Simulation summary

Calculations on a Zn atom (neighbours O at 1.92, 1.95, 1.99 and 2.12 Å; nearest metal Ga at 2.87 Å; 2.28 Å from the defect) at an O vacancy with one H 2.2 Å away (charge 0; as H on metal; the missing O was bonded to 4 Zn; the metals nearest to the vacant site are Zn at 1.5 Å, Zn at 2.3 Å, Zn at 2.9 Å, Zn at 3.1 Å and Zn at 3.2 Å) in amorphous InGaZnO_x (In/Ga/Zn molar ratio 1/1/4) with DFT (r2SCAN) (remark: a learned potential made the glass; it may ionize in a larger cell; this form is never the stable one in HSE06) yield a N_s↑ − N_s↓ in the atom's PAW sphere of 0.003 electrons, a p-orbital spin population in the atom's PAW sphere of 0.004 electrons and a d-orbital spin population in the atom's PAW sphere of 0.007 electrons.
Calculations on vacancy-assisted diffusion of substitutional Zr on B sites in boron nitride (#216) (path: the lowest for long-range travel, charge -2) with DFT (PBEsol) (remark: not checked against measurements) yield an E_mig of 4.86 eV, a volume of migration, defined as +∂E_m/∂p of 1.2 Å^3, a dE_m/dε for in-plane biaxial strain, (001) plane (ε > 0 in tension, min. over orientations) of -153 meV/%, a dE_m/dε for in-plane biaxial strain, (001) plane (ε > 0 in tension, max. over orientations) of 164 meV/%, a minimum strain derivative of the migration barrier over orientations, uniaxial stress along [110] (tensile strain positive) of -227 meV/% and a highest change in migration barrier per unit tensile strain over all orientations, uniaxial stress along [110] of 201 meV/%.
Calculations on K incorporated on the Ge sublattice (KGe) in zinc-blende Ge₀.₅Si₀.₅ (#216) with DFT (r2SCAN) yield a Bader charge of the K atom in charge state +1 of 0.72 e and a Bader charge of the K atom in charge state 0 of 0.68 e.
With LAK ΔSCF on r²SCAN geometries, we obtain for an O atom (neighbours Ga at 1.84 Å (which has 4 O), Ga at 2.00 Å (5 O), Zn at 2.05 Å (4 O), Zn at 2.18 Å (5 O)) in amorphous InGaZnO_x (In/Ga/Zn molar ratio 3/2/1) (pristine, quenched model 7) (remark: not checked against measurements; a learned potential made the glass) an O 1s core-level shift (CLS) from the mean O binding energy in the pristine film of 0.05 eV.
Calculations on In incorporated on the Hf sublattice (InHf) in ferroelectric orthorhombic hafnium oxide (charge +1, spin 1, about C1 symmetry, nucleus: O with 2 Hf at 2.12 to 2.18 Å, 1 In at 2.33 Å and 1 O at 2.42 Å, with the most spin) with PBEsol on HSE06 geometries (remark: a lower, rearranged state exists; the electron may be partly the host's own) yield an a_iso(¹⁷O) of -11.1 MHz, an axial component of the ¹⁷O hyperfine tensor, (A∥ − A_iso)/2 of -37.0 MHz, a quadrupolar coupling constant χ of oxygen-17 of -7.11 MHz and a Voronoi atomic spin population ρ of 0.498 electrons.
Calculations on an O atom (bonded to 2 Ga and 1 Zn at 1.84 to 1.90 Å) in amorphous InGaZnO_x (In/Ga/Zn molar ratio 2/3/1) (pristine, quenched model 5) with DFT (r2SCAN) (remark: such values missed their lab check; a learned potential made the glass) yield an oxygen-17 quadrupolar coupling C_Q of 5.51 MHz and a quadrupole asymmetry parameter η of 0.77.
With optB88-vdW//rev-vdW-DF2, we obtain for the reaction Si2H6* → 2 SiH3* on Si-terminated CoSi2(111) precovered with 0.7 iPr-dad per nm² (1.49 nm² cell, iPr-dad: 1,4-diisopropyl-1,4-diazabutadiene) (remark: not checked against measurements) a reaction energy at infinite separation of the adsorbed species of -1.38 eV.
With DFT (r2SCAN), we obtain for an O atom (neighbours Ga at 1.83 Å (which has 4 O), Zn at 1.90 Å (4 O), Zn at 2.08 Å (4 O); 2.6 Å from the defect) at an O vacancy with one H 2.5 Å away (charge -1; as H on metal; the missing O was bonded to 1 Ga and 2 Zn; the metals nearest to the vacant site are Zn at 1.3 Å, Ga at 1.7 Å, Ga at 2.8 Å, Zn at 2.9 Å and Zn at 3.4 Å) in amorphous In-Ga-Zn oxide (In:Ga:Zn = 1:3:6) (remark: such values missed their lab check; a learned potential made the glass; metals trap two of the electrons, and in HSE06 such forms are almost never as stable as charge +1) an oxygen-17 quadrupolar coupling C_Q of 4.36 MHz and a quadrupole asymmetry parameter η of 0.12.
With optB88-vdW//rev-vdW-DF2, we obtain for CH₃CH₂I* → CH₃CHI* + H* on Co(0001) (remark: the same calculation in rev-vdW-DF2 missed its lab check; the path may rise further; only an estimate, as no saddle converged; a reactant or product has no intact minimum; further bonds break past the saddle) an activation barrier relative to the adsorbed reactant of 0.02 eV and an energy of the activated complex relative to the reactant in the gas phase of -1.05 eV.
Calculations on vacant N site near the boundary between HfO₂ and GaN(0001) (6.2 Å into the GaN from interface 2, the N face, (000-1), of GaN against HfO2, total charge +2, reaction: H in the N vacancy → the vacancy + H on a nearby anion) with HISS (remark: one path at one site in one model; an end point may not be fully relaxed; the path dips below its end; the products have a lower arrangement; not checked against measurements) yield an energy difference between final and initial states, E_f − E_i of 1.57 eV.
With G0W0@ωB97X-D3(BJ)//ωB97X-D3(BJ), we obtain for gaseous FeCl2(CO)3 (name: tricarbonyldichloroiron) (remark: not checked against measurements; a ground state's spin is unsure) a binding energy of occupied level 1, counted from the highest, with levels of like energy grouped of 9.3 eV, a binding energy of occupied level 2, counted from the highest, with levels of like energy grouped of 10.0 eV, a binding energy of occupied level 3, counted from the highest, with levels of like energy grouped of 10.2 eV, a binding energy of occupied level 4, counted from the highest, with levels of like energy grouped of 10.6 eV, a binding energy of occupied level 5, counted from the highest, with levels of like energy grouped of 10.9 eV and a binding energy of occupied level 6, counted from the highest, with levels of like energy grouped of 10.9 eV.
With transition-state theory with Eckart tunneling on PW6B95-D3(BJ)//ωB97X-D3(BJ), we obtain for the gas-phase reaction Ga(CH₃)₃ + CH₃CH₂OH → Ga(CH₃CH₂O)(CH₃)₂ + CH₄ (remark: the same calculation in ωB97M-V missed its lab check on rates) a base-10 logarithm of the limiting high-pressure rate constant k_∞ in cm³ molecule⁻¹ s⁻¹ at 100 °C of -19.3, a base-10 logarithm of the limiting high-pressure rate constant k_∞ in cm³ molecule⁻¹ s⁻¹ at 200 °C of -18.3, a base-10 logarithm of the limiting high-pressure rate constant k_∞ in cm³ molecule⁻¹ s⁻¹ at 300 °C of -17.7 and a base-10 logarithm of the limiting high-pressure rate constant k_∞ in cm³ molecule⁻¹ s⁻¹ at 400 °C of -17.2.
With DFT (r2SCAN), we obtain for Fe on Ge's site in rutile GeO2 (P42/mnm) (net spin 2 μB at charge 0 and 3 μB at charge -1, in a metastable form at charge -1) (remark: a lower electronic state was found; this method missed its lab check) an E(0/−1) - E_VBM of 1.66 eV and an E_CBM - E(0/−1) of 0.84 eV.
Calculations on an isolated slab with 6 metal-atom layers built from bulk ferroelectric Pca21 ZrO₂ in the (111) orientation (polar axis c, 1 × (OH⁻ on +P face, H⁺ on −P face) per 46 Å² cell, 1 Sr on Zr sites and 1 O vacancy per cell, dopants in the outermost cation plane on the negative side) with PBEsol on r²SCAN+rVV10 geometries (remark: not checked against measurements; includes a lasting rearrangement of the host; sensitive to the arrangement of H) yield a change in vacuum-level offset upon doping (positive-polarization face minus negative-polarization face) of 0.73 eV.
Calculations on the reaction O-Ta(NMe2)4* + H2S → O-Ta(NMe2)3(SH)* + HNMe2 (co-reactant's ligand exchange; following O-H* + Ta(NMe2)5 → O-Ta(NMe2)4* + HNMe2; the grafted Ta is bonded to one O of the surface) on α-cristobalite SiO₂(101) with a single-silanol density of 4.9 nm⁻² (1.63 nm² supercell) with HSE06-D3(BJ)//r²SCAN+rVV10 with a ωB97M-V cluster correction (remark: r2SCAN+rVV10 missed its lab check on barriers; a lower path may exist) yield a transition-state energy above the adsorbed reactants of 0.26 eV, a TS energy relative to isolated reactants of -0.19 eV, a reverse energy barrier from the product state before desorption of 1.16 eV and an overall kinetic barrier (largest E_later − E_earlier over all pairs of states, counting desorption) of 0.82 eV.
With RPBE, we obtain for P diffusion along the Σ5(210)[001] STGB in fcc Rh (remark: the same calculation in r2SCAN missed its lab check) an energy of P in the substitutional position above its ground-state configuration there of 0.18 eV, a ΔE(P_Rh–V_Rh) vs. the lowest-energy P configuration there of 1.15 eV and an energy penalty for P as an interstitial or interstitialcy relative to its most stable state there of 0.00 eV.
With RPBE//rev-vdW-DF2, we obtain for the reaction Ru(dmbd)(CO)3* → Ru(CO)3* + dmbd* on Al-terminated RuAl(100) precovered with 22.3 Ru per nm² (1.61 nm² cell, dmbd: 2,3-dimethylbutadiene) (remark: an adsorbed state may be short-lived; it may split as it lands; the surface itself rearranges; may include the slab's own magnetism; the layer rearranges into a higher form than its reference, and a lower one may exist; the search may have missed a lower arrangement of the layer; no saddle was found on the path) a maximum energy along the proposed reaction path, relative to the adsorbed reactant of 0.57 eV.
Calculations on CH₃CH(CH₃)OH(a) → CH₃CH(CH₂)OH(a) + H(a) on Ru(0001) precovered with 1.3 2,3-dimethylbutadiene/nm² (1.59 nm² cell, dmbd: 2,3-dimethylbutadiene) with rev-vdW-DF2 (remark: this method missed its lab check on clean surfaces' barriers; the clean surface's cell may differ in width) yield a transition-state energy relative to that on the clean surface, both referenced to the gas phase of 0.27 eV.
With r²SCAN with a full core hole, we obtain for an O atom (of a hydroxyl; neighbours Zn at 2.02 Å (which has 4 O), In at 2.15 Å (6 O), In at 2.46 Å (6 O); H at 0.969 Å; 0.97 Å from the defect) at interstitial H (charge +1; as a hydroxyl; nearest metals Zn at 2.4 Å, In at 2.6 Å, In at 2.7 Å, In at 2.8 Å and In at 2.8 Å) in amorphous InGaZnO4 (cooled at 3 K/ps) (1 eV broadening, energy scale calibrated to ZnO's measured peak) (remark: such values missed their lab check; a learned potential made the glass) a rising-edge energy at 0.25 Mb in the O K-edge absorption spectrum of 533.52 eV, a center of gravity of the O K-edge absorption from 528 to 548 eV of 539.41 eV, a X-ray absorption peak energy E_p (O K edge, 1st of 2 peaks) of 535.5 eV and an O K-edge absorption peak energy (2nd of 2 peaks) of 541.4 eV.
Calculations on an N atom (bonded to 1 Si at 1.70 Å and 3 Ga at 2.03 to 2.08 Å; bonded to the added Si; 1.3 Å into the GaN from the interface at the Ga face (0001) of GaN) at a Ga dangling bond (backed by three N) with Si in place of the Ga (charge +2; 1.3 Å into the GaN from the interface at the Ga face (0001) of GaN) in a stack of SiO₂/GaN system (polar GaN orientations) with r²SCAN ΔSCF on HSE06 geometries (remark: atoms' shifts narrowly missed their lab check; one small model of the interface) yield a defect-induced shift in the N 1s binding energy of the same atom of 1.80 eV.
Calculations on diffusion of the interstitial Cl along the Σ7 (21-30) twin boundary in WC-type TaN with DFT (r2SCAN) (remark: not checked against measurements; a path might leave an antisite behind; the defect's lowest form includes an antisite, and might come apart; some host atoms leave their sites in the lowest form) yield a migration barrier along the easiest direction, referenced to bulk of -1.18 eV and a migration barrier in the easiest direction minus the bulk's, plus the segregation energy of -9.84 eV.
With RPBE//r²SCAN+rVV10, we obtain for the etch step (*Ge)2(*GeCl)GeCl + H2O(g) → (*Ge)2GeCl(OH) + *GeHCl (H2O breaking the Ge-Ge dimer bond) on Ge(100)-(2×1):Cl with one Cl per dimer atom (1.28 nm² surface cell) (remark: r2SCAN+rVV10 missed its lab check on barriers) an intrinsic activation barrier (referenced to the adsorbed reactants) of 1.71 eV.
Calculations on an O atom (neighbours Zn at 1.90 Å (which has 4 O), Zn at 1.91 Å (4 O), Zn at 1.92 Å (4 O); 2.16 Å from the defect) at an O vacancy (charge 0; the missing O was bonded to 2 In and 2 Zn; nearest metals Zn at 2.1 Å, Zn at 2.2 Å, In at 2.3 Å, In at 2.6 Å and Zn at 3.3 Å) in amorphous In-Zn oxide (In:Zn = 1:2) (1 eV broadening, energy scale calibrated to ZnO's measured peak) with r²SCAN with a full core hole (remark: such values missed their lab check; a learned potential made the glass) yield a rising-edge energy at 0.25 Mb in the O K-edge absorption spectrum of 531.33 eV, a center of gravity of the O K-edge absorption from 528 to 548 eV of 538.67 eV, a X-ray absorption peak energy E_p (O K edge, 1st of 3 peaks) of 533.4 eV, an O K-edge absorption peak energy (2nd of 3 peaks) of 536.1 eV and an energy position of peak 3 of 3 in the O K-edge absorption spectrum of 538.2 eV.
Calculations on interstitial Pt in CuAu-ordered GaAlAs2 (P-4m2) (an ordered alloy) with hybrid DFT (HSE06) (remark: this charge state isn't settled) yield a nearest-neighbour distance d_NN of Pt (neighbour: Ga), charge +1 of 2.41 angstrom.